Simulation summary

hydrogenated a-SiCN containing 39 atom % H (Si36N22C28H54 supercell), reaction Si-N + HF → Si-F + H-N of one molecule with one Si-N bond, at one 1.77 Å bond picked for a low transition state, with the attacked Si bonded to 1 H and 3 N, and the leaving N to 1 H and 2 Si at angles of 114° and 126° to the bond, at the transition state | r²SCAN+rVV10 (remark: the glass is a bond-switching model; the highest of 2 saddles) | Bader effective charge of the Si being attacked 2.94 e | AIM charge on the departing nitrogen atom -1.70 e | partial charge (Bader) on the molecule's F -0.84 e | q_Bader(transferred H) 0.51 e
porous low-k organosilicate glass (SiCOH) with two methyl groups per three Si atoms (simulated as Si27C18O45H54), reaction Si-O + HBr → Si-Br + H-O of one molecule with one Si-O bond, molecule alongside, prior to cleavage of one 1.64 Å bond selected for a low saddle-point energy, between the attacked Si (bonded to 3 O, 1 C) and the leaving O (bonded to 2 Si, bond angle 133°) | r²SCAN+rVV10 (remark: the glass is a bond-switching model) | Bader effective charge of the Si being attacked 3.15 e | AIM charge on the departing oxygen atom -1.63 e | partial charge (Bader) on the molecule's Br -0.25 e | q_Bader(transferred H) 0.23 e